At the r2SCAN level, a Ga atom (bonded to 4 O; to 5 O without the defect; 2.21 Å from the defect) at an O vacancy (charge 0; the missing O was bonded to 2 In and 2 Ga; nearest metals In at 1.9 Å, Ga at 2.1 Å, Ga at 2.2 Å, In at 2.4 Å and Zn at 2.9 Å) in amorphous mixed oxide of indium, gallium and zinc in the atomic proportions 2:1:2 (remark: not checked against measurements; a learned potential made the glass; it may ionize in a larger cell; with the core hole its sign may differ) shows a Ga 1s BE shift (initial state only) vs. mean Ga BE of the defect-free film of 0.36 eV and an initial-state contribution to the Ga 1s binding energy shift, referenced to the same atom with no defect present of 0.29 eV.
At the r2SCAN level, a Ga atom (bonded to 5 O; to 4 O without the defect; 3.02 Å from the defect) at interstitial H (charge -1; as a hydroxyl; nearest metals Ga at 2.4 Å, In at 2.4 Å, Ga at 2.5 Å, Zn at 2.6 Å and Ga at 2.7 Å) in amorphous mixed oxide of indium, gallium and zinc in the atomic proportions 1:4:1 (remark: not checked against measurements; a learned potential made the glass; metals trap two of the electrons, and in HSE06 such forms are almost never as stable as charge +1; without the cell's charged background, about 0.2 eV higher per unit of positive charge; with the core hole its sign may differ) shows a Ga 1s BE shift (initial state only) vs. mean Ga BE of the defect-free film of -0.24 eV and an initial-state contribution to the Ga 1s binding energy shift, referenced to the same atom with no defect present of -0.42 eV.
According to r2SCAN, a Ga atom (bonded to 5 O; 3.75 Å from the defect) at an O vacancy holding one H (charge -1; as H on metal; the missing O was bonded to 2 In and 1 Ga; nearest metals Ga at 1.9 Å, In at 2.3 Å, In at 2.3 Å, In at 3.3 Å and In at 3.5 Å) in amorphous mixed oxide of indium, gallium and zinc in the atomic proportions 3:2:1 (remark: not checked against measurements; a learned potential made the glass; it may ionize in a larger cell; metals trap two of the electrons, and in HSE06 such forms are almost never as stable as charge +1; without the cell's charged background, about 0.2 eV higher per unit of positive charge; with the core hole its sign may differ) has a Ga 1s BE shift (initial state only) vs. mean Ga BE of the defect-free film of -0.20 eV and an initial-state contribution to the Ga 1s binding energy shift, referenced to the same atom with no defect present of 0.03 eV.
According to r2SCAN, a Ga atom (bonded to 5 O; 3.95 Å from the defect) at interstitial H (charge -1; as H on metal; nearest metals Zn at 1.6 Å, Ga at 1.8 Å, Ga at 2.6 Å, Ga at 3.2 Å and In at 3.2 Å) in amorphous In-Ga-Zn oxide (In:Ga:Zn = 1:2:1) (remark: not checked against measurements; a learned potential made the glass; usually not the lowest form at this charge; includes a lasting rearrangement of the glass; without the cell's charged background, about 0.2 eV higher per unit of positive charge; with the core hole its sign may differ) has a Ga 1s BE shift (initial state only) vs. mean Ga BE of the defect-free film of -0.11 eV and an initial-state contribution to the Ga 1s binding energy shift, referenced to the same atom with no defect present of -0.13 eV.
According to r2SCAN, a Ga atom (bonded to 5 O; 3.02 Å from the defect) at an O vacancy (charge +2; the missing O was bonded to 2 In and 1 Zn; nearest metals Zn at 2.2 Å, In at 2.3 Å, In at 2.9 Å, Ga at 3.0 Å and In at 3.6 Å) in amorphous In-Ga-Zn oxide (In:Ga:Zn = 10:1:1) (remark: not checked against measurements; a learned potential made the glass; without the cell's charged background, about 0.2 eV higher per unit of positive charge; with the core hole its sign may differ) has a Ga 1s BE shift (initial state only) vs. mean Ga BE of the defect-free film of -0.15 eV and an initial-state contribution to the Ga 1s binding energy shift, referenced to the same atom with no defect present of -0.05 eV.
According to r2SCAN, a Ga atom (bonded to 4 O; 2.91 Å from the defect) at an O vacancy holding two H (charge +2; as one H on metal and a hydroxyl; the missing O was bonded to 2 In and 1 Ga; nearest metals Ga at 1.9 Å, In at 2.3 Å, In at 2.4 Å, In at 3.4 Å and Ga at 3.5 Å) in amorphous In-Ga-O with In:Ga = 1:2 (remark: not checked against measurements; a learned potential made the glass; includes a lasting rearrangement of the glass; without the cell's charged background, about 0.2 eV higher per unit of positive charge; with the core hole its sign may differ) has a Ga 1s BE shift (initial state only) vs. mean Ga BE of the defect-free film of 0.09 eV and an initial-state contribution to the Ga 1s binding energy shift, referenced to the same atom with no defect present of -0.02 eV.
At the r2SCAN level, a Ga atom (bonded to 4 O; 3.31 Å from the defect) at an O vacancy holding two H (charge 0; as two H on metals; the missing O was bonded to 2 In and 2 Ga; nearest metals Ga at 2.2 Å, Ga at 2.2 Å, In at 2.3 Å, In at 2.8 Å and In at 3.4 Å) in amorphous In-Ga-O with In:Ga = 1:1 (remark: not checked against measurements; a learned potential made the glass; with the core hole its sign may differ) shows a Ga 1s BE shift (initial state only) vs. mean Ga BE of the defect-free film of -0.18 eV and an initial-state contribution to the Ga 1s binding energy shift, referenced to the same atom with no defect present of 0.13 eV.
According to r2SCAN, a Ga atom (bonded to 5 O; to 4 O without the defect; 3.94 Å from the defect) at interstitial H (charge +1; as a hydroxyl; nearest metals Ga at 2.4 Å, Ga at 2.6 Å, Ga at 2.9 Å, Ga at 2.9 Å and In at 3.1 Å) in amorphous In-Ga oxide (In:Ga = 1:5) (remark: not checked against measurements; a learned potential made the glass; includes a lasting rearrangement of the glass; without the cell's charged background, about 0.2 eV higher per unit of positive charge; with the core hole its sign may differ) has a Ga 1s BE shift (initial state only) vs. mean Ga BE of the defect-free film of 0.22 eV and an initial-state contribution to the Ga 1s binding energy shift, referenced to the same atom with no defect present of -0.17 eV.
According to r2SCAN, a Ga atom (bonded to 4 O; 3.64 Å from the defect) at an O vacancy holding one H (charge +1; as H on metal; the missing O was bonded to 3 Ga; nearest metals Ga at 1.9 Å, Ga at 2.2 Å, Ga at 2.2 Å, Ga at 3.2 Å and Ga at 3.4 Å) in Ga2O3 (amorphous) (remark: not checked against measurements; a learned potential made the glass; without the cell's charged background, about 0.2 eV higher per unit of positive charge; with the core hole its sign may differ) has a Ga 1s BE shift (initial state only) vs. mean Ga BE of the defect-free film of -0.15 eV and an initial-state contribution to the Ga 1s binding energy shift, referenced to the same atom with no defect present of 0.08 eV.
According to r2SCAN, a Ga atom (bonded to 4 O; 3.51 Å from the defect) at interstitial H (charge -1; as a hydroxyl; nearest metals Zn at 2.3 Å, In at 2.4 Å, In at 2.5 Å, In at 3.0 Å and In at 3.2 Å) in amorphous In-Ga-Zn oxide (In:Ga:Zn = 3:1:1) (remark: not checked against measurements; a learned potential made the glass; it may ionize in a larger cell; metals trap two of the electrons, and in HSE06 such forms are almost never as stable as charge +1; without the cell's charged background, about 0.2 eV higher per unit of positive charge; with the core hole its sign may differ) has a Ga 1s BE shift (initial state only) vs. mean Ga BE of the defect-free film of 0.12 eV and an initial-state contribution to the Ga 1s binding energy shift, referenced to the same atom with no defect present of -0.06 eV.
According to r2SCAN, a Ga atom (neighbours O at 1.86, 1.90 and 1.90 Å; H at 1.54 Å; nearest metal Ga at 3.16 Å; 1.54 Å from the defect) at an O vacancy with one H 2.3 Å away (charge -1; as H on metal; the missing O was bonded to 1 In and 2 Ga; the metals nearest to the vacant site are Ga at 1.5 Å, Zn at 1.6 Å, Zn at 2.3 Å, Ga at 2.5 Å and Ga at 3.0 Å) in InGaZnO4 (amorphous) (remark: not checked against measurements; a learned potential made the glass; metals trap two of the electrons, and in HSE06 such forms are almost never as stable as charge +1; without the cell's charged background, about 0.2 eV higher per unit of positive charge; with the core hole its sign may differ) has a Ga 1s BE shift (initial state only) vs. mean Ga BE of the defect-free film of 0.30 eV and an initial-state contribution to the Ga 1s binding energy shift, referenced to the same atom with no defect present of 0.07 eV.
According to r2SCAN, a Ga atom (bonded to 4 O; 2.40 Å from the defect) at an O vacancy (charge +2; the missing O was bonded to 1 In, 2 Ga and 1 Zn; nearest metals In at 2.0 Å, Ga at 2.0 Å, Zn at 2.2 Å, Ga at 2.4 Å and Ga at 3.4 Å) in amorphous mixed oxide of indium, gallium and zinc in the atomic proportions 2:3:1 (remark: not checked against measurements; a learned potential made the glass; includes a lasting rearrangement of the glass; without the cell's charged background, about 0.2 eV higher per unit of positive charge; with the core hole its sign may differ) has a Ga 1s BE shift (initial state only) vs. mean Ga BE of the defect-free film of -0.17 eV and an initial-state contribution to the Ga 1s binding energy shift, referenced to the same atom with no defect present of 0.03 eV.
According to r2SCAN, a Ga atom (bonded to 5 O; 2.64 Å from the defect) at an O vacancy holding one H (charge -1; as H on metal; the missing O was bonded to 2 Ga and 1 Zn; nearest metals Ga at 1.2 Å, Ga at 1.7 Å, Zn at 2.7 Å, Ga at 3.5 Å and Zn at 3.6 Å) in amorphous Ga-Zn-O with Ga:Zn = 1:1 (remark: not checked against measurements; a learned potential made the glass; metals trap two of the electrons; without the cell's charged background, about 0.2 eV higher per unit of positive charge; with the core hole its sign may differ) has a Ga 1s BE shift (initial state only) vs. mean Ga BE of the defect-free film of 0.08 eV and an initial-state contribution to the Ga 1s binding energy shift, referenced to the same atom with no defect present of 0.07 eV.
At the r2SCAN level, a Ga atom (bonded to 4 O; 3.62 Å from the defect) at an O vacancy (charge +2; the missing O was bonded to 3 Ga; nearest metals Ga at 1.9 Å, Ga at 1.9 Å, Ga at 2.1 Å, Ga at 3.2 Å and Zn at 3.5 Å) in amorphous Ga-Zn-O with Ga:Zn = 2:1 (remark: not checked against measurements; a learned potential made the glass; includes a lasting rearrangement of the glass; without the cell's charged background, about 0.2 eV higher per unit of positive charge; with the core hole its sign may differ) shows a Ga 1s BE shift (initial state only) vs. mean Ga BE of the defect-free film of 0.58 eV and an initial-state contribution to the Ga 1s binding energy shift, referenced to the same atom with no defect present of 0.44 eV.
According to r2SCAN, a Ga atom (bonded to 4 O; 2.50 Å from the defect) at interstitial H (charge -1; as a hydroxyl; nearest metals Ga at 2.5 Å, Zn at 2.5 Å, In at 3.0 Å, In at 3.0 Å and Ga at 3.0 Å) in amorphous mixed oxide of indium, gallium and zinc in the atomic proportions 1:3:6 (remark: not checked against measurements; a learned potential made the glass; it may ionize in a larger cell; metals trap two of the electrons, and in HSE06 such forms are almost never as stable as charge +1; without the cell's charged background, about 0.2 eV higher per unit of positive charge; with the core hole its sign may differ) has a Ga 1s BE shift (initial state only) vs. mean Ga BE of the defect-free film of 0.00 eV and an initial-state contribution to the Ga 1s binding energy shift, referenced to the same atom with no defect present of -0.03 eV.
At the r2SCAN level, a Ga atom (bonded to 4 O; to 5 O without the defect; 3.54 Å from the defect) at interstitial H (charge -1; as H on metal; nearest metals Ga at 1.5 Å, Ga at 2.4 Å, Ga at 2.6 Å, Ga at 3.0 Å and Ga at 3.1 Å) in amorphous Ga-Zn oxide (Ga:Zn = 5:1) (remark: not checked against measurements; a learned potential made the glass; usually not the lowest form at this charge; without the cell's charged background, about 0.2 eV higher per unit of positive charge; with the core hole its sign may differ) shows a Ga 1s BE shift (initial state only) vs. mean Ga BE of the defect-free film of -0.46 eV and an initial-state contribution to the Ga 1s binding energy shift, referenced to the same atom with no defect present of -0.52 eV.